Relaxed structures from a DFT study of a Si vacancy near the interface of Al2O3 on 4H-SiC(0001)

They can include metastable forms and reference structures, such as a clean host or a free molecule. Learned potentials proposed many of the starting structures, and made any amorphous part.

A periodic cell (Al50C75H4O81Si74, charge -2, net moment 2 μB), relaxed in r2SCAN:
284
Lattice="11.0974 0 0 -0.4268 11.0892 0 0.2194 0.2714 24.2736" pbc="T T T"
C 8.162 0.801 0.115
C 10.313 3.089 0.224
C 7.298 3.752 0.203
C 4.266 4.445 0.166
C 6.467 6.661 0.215
C 0.423 8.216 0.192
C 5.566 9.632 0.176
C 0.044 0.099 0.281
C 5.159 1.527 0.306
C 3.416 7.524 0.285
C 8.658 8.918 0.266
C 2.573 10.486 0.274
C 2.198 2.345 0.368
C 1.28 5.247 0.377
C 9.447 5.987 0.419
Si 6.468 0.273 0.798
Si 8.591 2.529 0.787
Si 5.592 3.281 0.84
Si 4.724 6.198 0.767
Si 6.873 8.407 0.791
Si 0.445 1.849 0.882
Si 7.716 5.457 0.895
Si 1.688 7.029 0.867
Si 3.907 9.219 0.905
Si 0.859 9.906 0.875
Si 8.987 10.69 0.851
Si 3.476 1.083 0.976
Si 2.624 4.065 0.997
Si 9.902 7.709 0.984
Si 10.693 4.752 1.054
C 6.456 0.317 2.713
C 8.588 2.541 2.715
C 5.589 3.29 2.742
C 4.723 6.244 2.702
C 6.893 8.455 2.707
C 9.014 10.687 2.746
C 3.46 1.079 2.818
C 0.481 1.823 2.772
C 2.607 4.044 2.842
C 7.72 5.49 2.778
C 1.738 6.988 2.771
C 9.872 7.724 2.835
C 3.877 9.226 2.774
C 0.903 9.944 2.765
C 10.707 4.761 2.88
Si 1.745 0.577 3.419
Si 9.858 1.324 3.392
Si 6.881 2.052 3.361
Si 3.901 2.81 3.439
Si 8.984 4.258 3.432
Si 6.006 5.019 3.389
Si 3.034 5.781 3.418
Si 8.15 7.223 3.405
Si 5.172 7.97 3.363
Si 2.174 8.713 3.415
Si 10.291 9.46 3.417
Si 7.306 10.184 3.372
Si 4.332 10.933 3.413
Si 0.9 3.532 3.464
Si 0.05 6.5 3.465
C 1.75 0.583 5.302
C 9.861 1.332 5.284
C 6.875 2.068 5.258
C 3.894 2.807 5.316
C 0.903 3.539 5.334
C 8.998 4.282 5.31
C 6.01 5.032 5.282
C 3.035 5.775 5.306
C 0.051 6.502 5.335
C 8.152 7.24 5.289
C 5.167 7.984 5.266
C 2.178 8.718 5.301
C 10.296 9.466 5.298
C 7.304 10.197 5.262
C 4.319 10.94 5.29
Si 6.455 0.346 5.909
Si 3.461 1.075 5.938
Si 0.47 1.81 5.944
Si 8.571 2.56 5.925
Si 5.608 3.306 5.927
Si 2.614 4.046 5.948
Si 7.718 5.521 5.934
Si 4.742 6.268 5.934
Si 9.86 7.741 5.935
Si 6.875 8.478 5.912
Si 3.887 9.218 5.934
Si 0.905 9.949 5.949
Si 9.009 10.693 5.916
Si 10.711 4.774 5.954
Si 1.757 6.998 5.958
C 6.451 0.355 7.777
C 3.458 1.081 7.806
C 0.474 1.813 7.816
C 8.571 2.572 7.795
C 5.615 3.319 7.801
C 2.615 4.052 7.822
C 10.712 4.779 7.827
C 7.724 5.538 7.813
C 4.741 6.278 7.816
C 1.755 6.995 7.835
C 9.861 7.747 7.808
C 6.876 8.491 7.778
C 3.88 9.231 7.812
C 0.911 9.946 7.831
C 9.013 10.695 7.783
Si 8.149 0.835 8.429
Si 5.178 1.581 8.439
Si 10.278 3.042 8.444
Si 8.571 8.982 8.432
Si 2.191 2.321 8.453
Si 7.314 3.819 8.471
Si 4.331 4.544 8.455
Si 1.324 5.268 8.476
Si 9.431 6.029 8.456
Si 6.448 6.782 8.457
Si 3.462 7.512 8.478
Si 0.469 8.222 8.469
Si 5.6 9.732 8.46
Si 2.613 10.463 8.5
Si 10.721 11.17 8.456
C 8.31 0.877 10.241
C 5.056 1.721 10.247
C 2.18 2.344 10.325
C 10.276 3.042 10.314
C 4.334 4.557 10.342
C 9.437 6.046 10.328
C 6.451 6.79 10.343
C 8.572 8.983 10.316
C 5.573 9.639 10.255
C 10.745 11.147 10.343
C 7.338 3.855 10.393
C 1.308 5.256 10.378
C 3.43 7.512 10.37
C 0.464 8.204 10.361
C 2.608 10.479 10.432
Si 0.483 1.812 10.896
Si 8.565 2.541 10.931
Si 5.643 3.311 10.947
Si 6.841 8.556 10.923
Si 8.998 10.701 10.928
Si 3.491 1.153 11.04
Si 2.623 4.054 10.951
Si 10.664 4.766 10.96
Si 7.742 5.625 11.033
Si 4.744 6.296 10.951
Si 1.742 6.969 10.979
Si 9.833 7.761 10.963
Si 3.946 9.263 10.966
Si 0.912 9.906 11.009
H 0.521 1.772 12.368
H 4.737 6.27 12.442
O 10.469 4.69 12.542
O 3.489 1.485 12.622
O 8.561 2.45 12.597
O 5.671 3.267 12.597
O 2.779 4.122 12.62
O 7.796 5.956 12.631
O 1.78 6.892 12.642
O 9.652 7.934 12.618
O 6.799 8.638 12.628
O 4.133 9.271 12.59
O 9.102 10.729 12.569
O 0.829 9.614 12.653
O 6.517 0.579 12.886
Al 5.615 10.065 13.177
Al 4.116 2.916 13.517
Al 8.027 7.518 13.551
Al 6.895 2.141 13.68
Al 9.422 3.916 13.72
Al 10.139 9.397 13.717
Al 9.637 0.987 13.812
Al 1.797 8.343 13.807
Al 2.558 5.365 13.954
O 10.471 2.534 14.17
O 10.568 11.042 14.431
O 7.781 3.716 14.561
O 8.592 8.975 14.629
O 2.554 9.827 14.621
O 5.209 2.083 14.711
O 3.941 4.398 14.732
O 8.166 1.021 14.82
O 2.798 6.993 14.77
O 0.271 8.473 14.824
Al 1.196 11.011 14.849
O 1.293 4.486 15.014
O 2.104 1.599 15.08
O 9.796 5.136 15.075
O 5.425 10.096 15.052
Al 0.792 2.735 15.156
O 7.655 6.814 15.236
Al 7.979 5.094 15.669
Al 6.741 11.128 15.818
Al 3.869 9.502 15.852
Al 0.151 5.439 15.996
Al 4.691 1.393 16.189
Al 8.139 8.365 16.242
Al 4.457 4.344 16.402
Al 2.869 7.092 16.524
O 0.612 10.541 16.6
O 10.968 2.309 16.691
Al 0.378 8.526 16.654
O 6.232 4.341 16.756
O 1.005 6.787 16.753
O 4.565 7.897 16.76
O 3.54 11.007 16.837
O 6.345 1.285 16.91
O 2.348 8.777 16.905
O 7.416 9.985 16.98
O 4.043 2.748 17.166
O 9.689 8.388 17.173
O 8.856 5.006 17.319
O 3.275 5.471 17.296
Al 0.279 0.817 17.519
Al 6.833 2.878 17.634
O 0.313 4.629 17.65
Al 10.006 3.505 17.748
O 7.288 7.405 17.726
Al 2.034 10.393 17.743
O 8.506 2.535 18.054
Al 5.618 7.728 18.165
O 1.903 1.029 18.296
Al 8.637 6.424 18.347
Al 1.839 5.175 18.38
Al 3.256 2.113 18.595
O 0.555 8.986 18.634
O 9.716 11.19 18.585
Al 7.098 10.26 18.717
O 5.529 9.416 18.896
Al 9.89 9.018 18.98
O 2.333 3.538 19.207
O 10.555 2.647 19.303
O 6.164 3.41 19.337
O 2.701 9.973 19.302
Al 9.15 1.421 19.39
O 9.802 7.19 19.427
O 4.584 1.15 19.468
O 5.347 6.417 19.496
O 7.351 0.764 19.582
O 8.191 9.276 19.642
O 1.69 6.417 19.684
Al 4.304 10.432 19.659
O 8.118 5.474 19.773
Al 1.787 8.406 19.802
Al 6.46 5.067 19.915
Al 0.962 2.857 20.12
Al 5.926 2.003 20.427
O 3.376 8.116 20.604
Al 9.415 6.262 20.924
O 1.502 1.365 21.009
Al 4.427 6.869 21.022
O 10.208 9.659 20.987
O 9.599 1.11 21.202
O 0.671 4.189 21.209
Al 1.502 5.816 21.422
Al 8.508 9.166 21.429
O 4.509 10.31 21.426
Al 11.15 0.243 21.474
O 1.373 9.091 21.501
O 4.414 2.547 21.587
O 3.42 5.466 21.597
O 11.012 6.84 21.735
O 8.277 7.374 21.729
O 7.195 2.321 21.788
O 6.425 5.121 21.77
O 5.717 7.857 21.838
O 9.238 4.681 22.022
Al 3.021 9.33 22.031
O 7.252 10.335 21.982
Al 2.966 1.448 22.106
Al 8.246 0.923 22.378
Al 7.644 3.941 22.509
Al -0.014 8.532 22.501
Al 5.733 9.574 22.489
Al 3.944 4.062 22.605
Al 6.866 6.762 22.561
Al 10.837 4.223 22.746
O 2.753 10.972 23.019
O 0.397 0.384 23.128
O 3.529 8.071 23.134
O 9.351 9.153 23.128
O 2.598 2.826 23.163
O 1.227 5.275 23.223
H 5.351 1.791 23.486
H 9.721 6.31 23.606

A periodic cell (Al50C75H4O81Si74, charge -4), relaxed in r2SCAN:
284
Lattice="11.0974 0 0 -0.4268 11.0892 0 0.2194 0.2714 24.2736" pbc="T T T"
C 8.154 0.776 0.119
C 10.313 3.055 0.198
C 7.299 3.733 0.197
C 4.264 4.422 0.165
C 6.464 6.642 0.216
C 0.409 8.189 0.198
C 5.562 9.61 0.182
C 0.031 0.069 0.301
C 5.157 1.501 0.31
C 3.413 7.504 0.273
C 8.647 8.892 0.276
C 2.566 10.46 0.268
C 2.197 2.316 0.367
C 1.275 5.214 0.351
C 9.439 5.965 0.41
Si 6.464 0.248 0.805
Si 8.589 2.503 0.779
Si 5.592 3.256 0.834
Si 4.72 6.177 0.762
Si 1.681 7.001 0.849
Si 6.865 8.385 0.801
Si 0.441 1.821 0.88
Si 7.712 5.436 0.893
Si 3.9 9.197 0.902
Si 0.852 9.878 0.878
Si 8.974 10.664 0.863
Si 3.472 1.055 0.975
Si 2.62 4.038 0.989
Si 10.685 4.722 1.022
Si 9.891 7.683 0.988
C 6.449 0.29 2.721
C 8.582 2.516 2.71
C 5.586 3.264 2.737
C 4.717 6.222 2.697
C 6.883 8.433 2.715
C 3.455 1.051 2.817
C 0.474 1.797 2.768
C 2.601 4.019 2.831
C 7.714 5.468 2.775
C 1.732 6.962 2.757
C 9.861 7.699 2.836
C 3.87 9.203 2.773
C 0.897 9.917 2.767
C 9.001 10.66 2.755
C 10.7 4.735 2.855
Si 1.739 0.552 3.419
Si 9.85 1.299 3.393
Si 6.874 2.022 3.368
Si 3.896 2.784 3.433
Si 8.979 4.233 3.422
Si 6 4.993 3.386
Si 3.028 5.756 3.409
Si 8.139 7.202 3.414
Si 5.163 7.947 3.368
Si 2.169 8.688 3.414
Si 10.283 9.435 3.422
Si 7.294 10.159 3.39
Si 4.326 10.907 3.424
Si 0.891 3.508 3.451
Si 0.042 6.473 3.452
C 1.744 0.56 5.296
C 9.852 1.307 5.278
C 6.865 2.033 5.267
C 3.885 2.783 5.305
C 0.894 3.517 5.315
C 8.989 4.255 5.296
C 6.003 5.004 5.272
C 3.027 5.752 5.29
C 0.039 6.479 5.317
C 8.137 7.222 5.298
C 5.157 7.961 5.269
C 2.174 8.696 5.299
C 10.287 9.445 5.298
C 7.291 10.17 5.28
C 4.312 10.914 5.301
Si 3.454 1.054 5.945
Si 0.462 1.79 5.935
Si 8.563 2.532 5.927
Si 5.598 3.277 5.928
Si 2.604 4.022 5.934
Si 10.702 4.751 5.94
Si 7.71 5.495 5.929
Si 4.735 6.24 5.927
Si 1.746 6.975 5.946
Si 9.851 7.72 5.938
Si 6.856 8.457 5.945
Si 0.899 9.927 5.95
Si 8.998 10.671 5.927
Si 6.442 0.311 5.951
Si 3.882 9.194 5.954
C 6.434 0.318 7.823
C 3.45 1.065 7.806
C 0.465 1.796 7.795
C 8.563 2.545 7.787
C 5.602 3.293 7.792
C 2.602 4.029 7.795
C 10.703 4.76 7.801
C 7.721 5.509 7.794
C 4.736 6.249 7.792
C 1.74 6.974 7.807
C 9.852 7.73 7.802
C 6.849 8.467 7.82
C 3.873 9.204 7.834
C 0.905 9.928 7.821
C 9 10.676 7.786
Si 2.177 2.304 8.446
Si 10.272 3.027 8.429
Si 4.315 4.522 8.439
Si 9.425 6.008 8.447
Si 10.713 11.154 8.446
Si 8.145 0.818 8.464
Si 5.159 1.57 8.476
Si 7.304 3.794 8.462
Si 1.315 5.25 8.454
Si 6.443 6.736 8.466
Si 3.446 7.471 8.463
Si 0.466 8.204 8.468
Si 8.559 8.961 8.455
Si 2.604 10.448 8.517
Si 5.568 9.692 8.556
C 8.214 0.842 10.289
C 5.111 1.648 10.291
C 2.159 2.338 10.309
C 10.275 3.039 10.284
C 4.309 4.539 10.304
C 1.302 5.241 10.331
C 9.44 6.029 10.306
C 6.45 6.722 10.335
C 3.414 7.449 10.315
C 8.555 8.973 10.32
C 10.734 11.147 10.313
C 7.324 3.819 10.354
C 0.471 8.196 10.351
C 5.526 9.631 10.44
C 2.601 10.483 10.422
Si 0.47 1.808 10.881
Si 8.578 2.528 10.901
Si 5.604 3.309 10.919
Si 2.606 4.048 10.937
Si 10.683 4.755 10.935
Si 4.729 6.257 10.931
Si 8.996 10.708 10.91
Si 3.481 1.182 11.031
Si 7.761 5.561 11.031
Si 1.736 6.933 10.983
Si 9.837 7.752 10.953
Si 6.831 8.456 11.015
Si 0.901 9.924 10.989
Al 6.428 0.384 11.133
Si 3.817 9.155 11.066
H 0.497 1.769 12.353
H 4.707 6.235 12.415
O 10.573 4.683 12.518
O 9.107 10.757 12.547
O 3.489 1.56 12.605
O 8.591 2.553 12.56
O 5.632 3.41 12.564
O 2.747 4.149 12.592
O 7.963 5.755 12.648
O 1.748 6.815 12.636
O 9.72 7.896 12.599
O 6.905 8.303 12.609
O 3.488 8.918 12.614
O 0.788 9.702 12.621
O 6.536 0.847 12.75
Al 4.117 2.998 13.506
Al 8.11 7.435 13.541
Al 9.39 4.006 13.644
Al 6.881 2.274 13.704
Al 2.067 8.5 13.667
Al 10.2 9.413 13.677
Al 9.607 1.024 13.798
Al 2.51 5.459 13.895
O 10.419 2.589 14.153
O 10.517 11.083 14.45
O 7.776 3.745 14.576
O 8.695 8.92 14.611
O 5.247 2.232 14.722
O 3.91 4.479 14.683
O 8.128 1.056 14.786
O 2.825 7.065 14.753
O 0.377 8.584 14.754
O 2.537 9.992 14.761
Al 1.124 11.06 14.919
O 1.272 4.538 14.995
O 9.783 5.2 15.036
O 2.009 1.649 15.119
Al 0.73 2.803 15.133
O 7.65 6.82 15.243
O 5.102 10.677 15.554
Al 7.977 5.118 15.674
Al 6.74 11.232 15.87
Al 0.14 5.486 15.976
Al 4.824 1.262 16.116
Al 3.733 9.695 16.064
Al 8.155 8.388 16.2
Al 4.468 4.334 16.331
Al 2.856 7.148 16.496
Al 0.363 8.567 16.534
O 10.876 2.373 16.678
O 0.976 6.859 16.692
O 0.505 10.579 16.668
O 6.25 4.442 16.765
O 4.519 8.013 16.806
O 7.435 10.005 16.945
O 6.429 1.41 16.999
O 2.299 8.845 17.009
O 4.11 2.739 17.065
O 9.701 8.4 17.174
O 3.278 11.261 17.163
O 8.905 5.07 17.303
O 3.287 5.508 17.254
Al 0.134 0.874 17.507
O 0.351 4.668 17.645
Al 6.819 2.991 17.666
O 7.288 7.447 17.723
Al 10.014 3.574 17.78
Al 1.81 10.391 17.945
O 8.485 2.678 18.158
Al 5.619 7.787 18.157
Al 8.642 6.471 18.328
Al 3.275 1.915 18.352
Al 1.922 5.099 18.366
O 1.666 1.091 18.463
O 9.564 11.239 18.559
O 0.541 9.075 18.731
Al 7.139 10.317 18.698
O 5.547 9.479 18.895
Al 9.873 9.01 18.965
O 2.424 3.464 19.102
O 10.567 2.663 19.31
Al 9.116 1.502 19.422
O 6.144 3.458 19.368
O 9.812 7.208 19.429
O 4.578 1.163 19.498
O 5.368 6.452 19.497
O 2.645 10.026 19.453
O 7.353 0.796 19.627
O 8.187 9.28 19.647
O 1.713 6.381 19.668
Al 4.292 10.463 19.652
O 8.13 5.497 19.752
Al 1.781 8.367 19.83
Al 6.47 5.103 19.91
Al 1.068 2.729 19.986
Al 5.914 2.021 20.413
O 3.399 8.106 20.577
Al 9.424 6.244 20.907
Al 4.441 6.865 21.016
O 10.208 9.67 21.024
O 1.508 1.321 21.064
O 9.601 1.138 21.228
O 0.763 4.085 21.159
Al 1.512 5.75 21.382
Al 8.509 9.16 21.428
O 4.518 10.303 21.432
Al 11.141 0.254 21.499
O 1.376 8.983 21.541
O 4.437 2.542 21.621
O 3.442 5.456 21.596
O 11.011 6.785 21.725
O 8.29 7.359 21.723
O 7.193 2.324 21.8
O 6.457 5.132 21.771
O 5.731 7.853 21.844
O 9.271 4.635 21.991
Al 3.026 9.32 21.999
O 7.259 10.324 21.997
Al 2.995 1.43 22.089
Al 8.234 0.92 22.374
Al 7.662 3.935 22.498
Al -0.03 8.488 22.507
Al 5.733 9.566 22.489
Al 3.94 4.043 22.602
Al 6.879 6.76 22.562
Al 10.881 4.127 22.675
O 2.743 10.949 23.016
O 3.551 8.074 23.125
O 9.334 9.108 23.143
O 0.359 0.332 23.155
O 2.605 2.794 23.169
O 1.238 5.219 23.195
H 5.353 1.764 23.49
H 9.715 6.279 23.597

A periodic cell (Al50C75H4O81Si74, charge +2), relaxed in r2SCAN:
284
Lattice="11.0974 0 0 -0.4268 11.0892 0 0.2194 0.2714 24.2736" pbc="T T T"
C 8.173 0.794 0.117
C 10.319 3.075 0.221
C 7.308 3.741 0.213
C 4.278 4.433 0.172
C 6.481 6.651 0.221
C 0.433 8.2 0.207
C 5.583 9.624 0.173
C 0.053 0.086 0.287
C 5.171 1.511 0.312
C 3.425 7.507 0.272
C 8.674 8.909 0.251
C 2.584 10.47 0.283
C 2.21 2.33 0.375
C 1.287 5.228 0.371
C 9.454 5.973 0.427
Si 6.482 0.26 0.796
Si 8.601 2.516 0.786
Si 5.603 3.265 0.837
Si 4.737 6.183 0.758
Si 6.887 8.396 0.781
Si 8.995 10.678 0.844
Si 0.455 1.835 0.875
Si 7.724 5.444 0.899
Si 1.7 7.008 0.86
Si 3.921 9.202 0.894
Si 0.869 9.891 0.876
Si 3.489 1.066 0.978
Si 2.635 4.049 0.996
Si 10.7 4.734 1.048
Si 9.908 7.693 0.982
C 6.471 0.292 2.725
C 8.599 2.518 2.726
C 4.736 6.218 2.707
C 6.904 8.434 2.712
C 3.477 1.051 2.828
C 0.493 1.799 2.775
C 5.602 3.262 2.752
C 2.62 4.019 2.846
C 7.728 5.466 2.793
C 1.751 6.961 2.772
C 9.877 7.702 2.841
C 3.893 9.198 2.776
C 0.914 9.919 2.773
C 9.022 10.663 2.75
C 10.717 4.737 2.882
Si 1.76 0.552 3.408
Si 9.87 1.299 3.379
Si 6.893 2.023 3.36
Si 3.915 2.782 3.43
Si 8.995 4.232 3.425
Si 6.015 4.987 3.388
Si 3.049 5.754 3.41
Si 8.156 7.2 3.403
Si 5.186 7.939 3.354
Si 2.189 8.685 3.401
Si 10.298 9.437 3.405
Si 7.317 10.156 3.368
Si 4.351 10.904 3.411
Si 0.913 3.508 3.45
Si 0.061 6.476 3.451
C 1.771 0.549 5.303
C 9.877 1.3 5.288
C 6.891 2.026 5.284
C 3.908 2.768 5.322
C 0.92 3.51 5.331
C 9.011 4.247 5.322
C 6.02 4.981 5.303
C 3.05 5.738 5.311
C 0.062 6.475 5.333
C 8.154 7.209 5.307
C 5.179 7.936 5.278
C 2.198 8.684 5.301
C 10.302 9.436 5.301
C 7.318 10.156 5.284
C 4.347 10.9 5.316
Si 6.487 0.303 5.915
Si 3.483 1.038 5.924
Si 0.493 1.781 5.913
Si 8.591 2.521 5.908
Si 5.612 3.253 5.93
Si 2.631 4.009 5.931
Si 10.729 4.746 5.929
Si 7.726 5.484 5.922
Si 4.753 6.217 5.933
Si 1.772 6.963 5.937
Si 9.867 7.708 5.916
Si 6.872 8.438 5.92
Si 3.907 9.169 5.919
Si 0.916 9.911 5.912
Si 9.02 10.665 5.898
C 6.505 0.303 7.844
C 3.487 1.028 7.822
C 0.502 1.778 7.8
C 8.602 2.543 7.818
C 5.616 3.235 7.845
C 2.636 4.001 7.824
C 10.736 4.753 7.818
C 7.732 5.491 7.815
C 4.755 6.207 7.841
C 1.773 6.956 7.83
C 9.862 7.712 7.801
C 6.858 8.447 7.833
C 3.903 9.172 7.827
C 0.917 9.896 7.801
C 9.034 10.662 7.806
Si 8.215 0.821 8.437
Si 2.212 2.276 8.421
Si 10.326 3.023 8.402
Si 7.309 3.782 8.446
Si 1.354 5.229 8.448
Si 9.442 5.991 8.429
Si 0.475 8.173 8.439
Si 8.571 8.933 8.417
Si 2.607 10.392 8.439
Si -0.341 11.136 8.401
Si 5.205 1.489 8.453
Si 4.342 4.471 8.474
Si 6.457 6.715 8.471
Si 3.478 7.444 8.463
Si 5.591 9.695 8.472
C 2.212 2.277 10.323
C 10.314 3 10.288
C 9.45 6.013 10.305
C 0.465 8.154 10.34
C 8.528 8.981 10.297
C 2.564 10.385 10.345
C 10.744 11.136 10.289
C 5.244 1.34 10.371
C 7.314 3.762 10.357
C 4.359 4.412 10.396
C 1.354 5.201 10.351
C 6.456 6.74 10.375
C 3.469 7.423 10.374
C 5.524 9.826 10.418
Si 8.607 2.515 10.78
Si 9.045 10.666 10.825
Si 3.406 1.01 10.94
Si 0.499 1.772 10.888
Si 10.717 4.759 10.921
Si 5.651 3.158 11.028
Si 2.628 3.982 10.976
Si 7.795 5.554 11.037
Si 4.771 6.182 10.989
Si 1.746 6.91 10.978
Si 9.843 7.737 10.957
Si 6.838 8.495 11.046
Si 3.796 9.142 11.02
Si 0.878 9.859 10.954
C 5.397 11.196 11.048
O 5.929 0.15 12.33
H 0.503 1.732 12.362
O 8.413 2.26 12.386
O 8.9 10.867 12.405
O 10.645 4.741 12.506
H 4.73 6.168 12.48
O 3.448 1.096 12.583
O 1.815 6.865 12.639
O 9.719 7.931 12.605
O 6.886 8.321 12.63
O 0.832 9.671 12.597
O 5.71 3.066 12.664
O 2.657 3.959 12.659
O 8.062 5.706 12.671
O 3.638 9.243 12.661
Al 9.513 1.105 13.638
Al 8.098 7.484 13.585
Al 4.103 10.935 13.606
Al 7.084 2.525 13.652
Al 9.404 4.374 13.668
Al 2.026 8.49 13.684
Al 10.213 9.393 13.727
Al 3.462 2.644 13.795
Al 2.508 5.415 13.947
O 10.21 2.722 14.064
O 10.448 11.16 14.278
O 7.86 1.068 14.482
O 7.807 3.875 14.534
O 4.694 1.579 14.599
O 8.704 8.952 14.61
O 2.66 10.219 14.627
O 1.949 1.828 14.681
O 2.863 7.074 14.742
O 3.8 4.269 14.775
O 0.473 8.768 14.797
Al 1.047 11.119 14.843
Al 0.569 2.894 15.012
O 1.177 4.604 14.958
O 9.756 5.432 15.051
O 5.185 10.339 15.084
O 7.557 6.88 15.227
Al 6.651 11.184 15.707
Al 7.874 5.208 15.752
Al 0.112 5.568 16.026
Al 3.852 9.602 16.085
Al 8.128 8.432 16.229
Al 4.705 1.379 16.319
Al 4.401 4.407 16.426
Al 2.837 7.181 16.508
O 10.922 2.421 16.582
Al 0.374 8.639 16.637
O 0.588 10.792 16.577
O 6.225 4.397 16.691
O 0.986 6.922 16.683
O 6.404 1.45 16.78
O 4.516 7.99 16.843
O 2.305 8.918 16.828
O 7.359 10.065 16.868
O 9.693 8.485 17.137
O 3.52 11.09 17.062
O 4.054 2.794 17.172
O 8.865 5.091 17.296
O 3.236 5.544 17.274
Al 0.229 1.028 17.608
Al 6.845 2.975 17.682
Al 10.018 3.596 17.746
O 0.318 4.73 17.65
O 7.283 7.469 17.706
Al 1.92 10.483 17.84
O 8.524 2.651 18.087
Al 5.619 7.785 18.224
O 1.873 1.146 18.355
Al 1.858 5.204 18.429
Al 8.642 6.513 18.362
O 9.653 11.222 18.523
Al 3.284 2.167 18.639
O 0.572 9.112 18.579
Al 7.104 10.326 18.665
O 5.527 9.498 18.869
Al 9.887 9.131 18.979
O 10.677 2.564 19.156
O 2.366 3.599 19.223
O 6.152 3.483 19.334
Al 9.137 1.455 19.388
O 9.824 7.274 19.416
O 2.666 10.036 19.354
O 7.358 0.833 19.511
O 4.609 1.205 19.47
O 5.355 6.472 19.521
O 8.165 9.316 19.595
O 1.675 6.472 19.684
Al 4.291 10.478 19.669
O 8.138 5.523 19.751
Al 1.768 8.451 19.827
Al 6.475 5.135 19.951
Al 1.001 2.857 20.121
Al 5.918 2.069 20.45
O 3.38 8.159 20.587
Al 9.433 6.307 20.92
O 10.193 9.731 20.913
O 1.52 1.383 21.03
Al 4.412 6.915 21.07
O 9.619 1.192 21.181
O 0.641 4.203 21.171
Al 1.495 5.831 21.431
Al 8.513 9.201 21.395
O 4.509 10.347 21.432
Al 11.155 0.277 21.481
O 1.354 9.104 21.517
O 4.419 2.575 21.589
O 3.409 5.487 21.597
O 11.016 6.857 21.739
O 8.276 7.413 21.701
O 7.206 2.353 21.777
O 6.443 5.158 21.781
O 5.725 7.898 21.853
O 9.238 4.708 22.015
Al 3.019 9.346 22.038
O 7.272 10.383 21.954
Al 2.986 1.45 22.125
Al 8.266 0.962 22.375
Al 7.653 3.97 22.519
Al -0.002 8.523 22.539
Al 5.756 9.62 22.477
Al 3.936 4.08 22.61
Al 6.882 6.801 22.565
Al 10.829 4.215 22.735
O 2.752 10.969 23.033
O 0.383 0.37 23.135
O 3.51 8.042 23.114
O 9.374 9.159 23.105
O 2.607 2.826 23.173
O 1.224 5.257 23.215
H 5.365 1.776 23.491
H 9.72 6.292 23.612
